When a Si vacancy near the interface of pseudomorphic Si0.75Ge0.25 on Si(001) (3.4 Å into the Si0.75Ge0.25 from interface 1) is calculated with r2SCAN meta-GGA (remark: one site in one model; a nearby site is lower; a lower state of another sort isn't counted; the same calculation in HSE06 missed its lab check), the (0/-2) charge transition level above the VBM of Si0.75Ge0.25 is 0.17 eV.

We ran HSE06 hybrid DFT on a Si vacancy with added 2 H near the interface of SiO2 on Si0.75Ge0.25(001) strained to Si (at a depth of 3.5 Å in the Si0.75Ge0.25 from interface 1) (remark: one site in one model; this method missed its lab check) and found that its (0/-1) charge transition level above the VBM of Si0.75Ge0.25 is 0.65 eV.

When Au_Si–H complex near the interface of HfO2/SiO2 on Si0.75Ge0.25(001) strained to Si (3.0 Å below interface 1 on the Si0.75Ge0.25 side, top SiO2/Si0.75Ge0.25(001) interface) is calculated with r2SCAN meta-GGA (remark: one site in one model; one charge is only metastable; not checked against measurements), the (+1/0) charge transition level above the VBM of Si0.75Ge0.25 is -0.29 eV and the (-1/-2) charge transition level above the VBM of Si0.75Ge0.25 is 0.63 eV.